Calculated properties

Q: What does DFT (r2SCAN) give for rhombohedral Sc$_4$ZrC$_2$N$_3$ [R$\bar{3}$m] (spin-orbit: if heavy)?
A: The ω$_{ln}$ is 45.1 meV and the λ$_{ep}$⟨(ħω)²⟩ in r²SCAN, including any correction for spin–orbit coupling is 661 meV².

Q: What does DFT (PBEsol) give for hexagonal Ti$_2$MoC$_2$O [P6$_3$/mmc]?
A: The cell volume per atom is 10 Å3/atom.

Q: What does r2SCAN+rVV10 give for orthorhombic CaPbCu$_2$SnTe$_4$ [F222]?
A: The mass per unit volume is 6.34 g/cm^3, the decomposition energy ΔE$_d$ (compound minus competing phases) is 53 meV per atom and the cohesive energy (E$_{coh}$) is 3.56 eV atom⁻¹.

Task: estimate the hybrid DFT (HSE06) result for orthorhombic ZnBe$_2$O$_3$ [Imm2] (temperature: 300).
Answer: lattice contribution to the thermal conductivity at room temperature, maximum over all directions (Boltzmann transport, HSE06) 52.41 W m-1 K-1, orientation-averaged phonon thermal conductivity at room temperature excluding phonon-isotope scattering (BTE with the HSE06 hybrid functional) 44.62 W m-1 K-1, proportion of heat-carrying phonon scattering due to 4-phonon interactions at room temperature (Peierls-Boltzmann equation, HSE06 hybrid functional) 3.4 %, κ-weighted median phonon MFP (HSE06, BTE, 300 K) 136.0 nm, BTE-calculated a-axis lattice thermal conductivity κ$_L$ at room temperature at the HSE06 level 37.49 W m-1 K-1 and lattice thermal conductivity κ$_b$ at room temperature from HSE06 BTE calculations 52.41 W m-1 K-1